{"compound": "amorphous InGaZnO4 of low density (5.24 g/cm³)", "system": "Ga atom (bonded to 4 O; 3.23 Å from the defect) at interstitial H (charge +1; as a hydroxyl; nearest metals Zn at 2.4 Å, In at 2.6 Å, In at 2.9 Å, In at 3.1 Å and Ga at 3.2 Å)", "method": "DFT-r2SCAN", "remark": "not checked against measurements; a learned potential made the glass; without the cell's charged background, about 0.2 eV higher per unit of positive charge; with the core hole its sign may differ", "initial-state chemical shift of the Ga 1s binding energy from its mean in the defect-free film [eV]": 0.41, "change in the atom's initial-state Ga 1s binding energy on introducing the defect [eV]": 0.15}
{"compound": "amorphous Ga2O3", "system": "Ga atom (bonded to 5 O; to 4 O without the defect; 3.55 Å from the defect) at an O vacancy holding one H (charge -1; as H on metal; the missing O was bonded to 3 Ga; nearest metals Ga at 1.3 Å, Ga at 1.6 Å, Ga at 2.6 Å, Ga at 3.5 Å and Ga at 3.5 Å)", "method": "DFT-r2SCAN", "remark": "not checked against measurements; a learned potential made the glass; metals trap two of the electrons, and in HSE06 such forms are almost never as stable as charge +1; without the cell's charged background, about 0.2 eV higher per unit of positive charge; with the core hole its sign may differ", "initial-state chemical shift of the Ga 1s binding energy from its mean in the defect-free film [eV]": -0.10, "change in the atom's initial-state Ga 1s binding energy on introducing the defect [eV]": -0.62}
{"compound": "amorphous In-Ga-Zn oxide (In:Ga:Zn = 1:3:2)", "system": "Ga atom (bonded to 4 O; to 5 O without the defect; 2.36 Å from the defect) at an O vacancy (charge 0; the missing O was bonded to 1 In and 3 Ga; nearest metals Ga at 1.4 Å, Ga at 1.5 Å, Ga at 2.4 Å, In at 2.4 Å and Ga at 3.2 Å)", "method": "DFT-r2SCAN", "remark": "not checked against measurements; a learned potential made the glass; with the core hole its sign may differ", "initial-state chemical shift of the Ga 1s binding energy from its mean in the defect-free film [eV]": 0.46, "change in the atom's initial-state Ga 1s binding energy on introducing the defect [eV]": 0.26}
{"compound": "amorphous In-Ga-Zn oxide (In:Ga:Zn = 2:1:2)", "system": "Ga atom (with a share of the trapped electrons; neighbours O at 1.90, 1.93, 1.93 and 2.11 Å; nearest metal Zn at 2.52 Å; 1.67 Å from the defect) at an O vacancy (charge 0; the missing O was bonded to 1 In, 1 Ga and 2 Zn; nearest metals Zn at 1.5 Å, Ga at 1.7 Å, In at 1.9 Å, Zn at 2.6 Å and Zn at 3.6 Å)", "method": "DFT-r2SCAN", "remark": "not checked against measurements; a learned potential made the glass; with the core hole its sign may differ", "initial-state chemical shift of the Ga 1s binding energy from its mean in the defect-free film [eV]": 0.29, "change in the atom's initial-state Ga 1s binding energy on introducing the defect [eV]": 0.36}